Computed values

SrCuZnGe2 [I-4m2] / HSE06 / single-crystal elastic constant C33: 131.5 GPa / single-crystal elastic constant C44: 56.69 GPa / ν_VRH: 0.206 / longitudinal sound velocity v_l (polycrystalline): 4.669 km/s / aggregate shear-wave velocity V_S: 2.840 km/s / Debye temperature from elastic constants: 347.1 K
Ba2Sc2O5 [P4/mmm], under 20 GPa pressure / PBEsol / single-crystal elastic constant C33: 221.5 GPa / single-crystal elastic constant C44: 64.88 GPa / ν_VRH: 0.346 / longitudinal sound velocity v_l (polycrystalline): 6.806 km/s / aggregate shear-wave velocity V_S: 3.299 km/s / Debye temperature from elastic constants: 464.1 K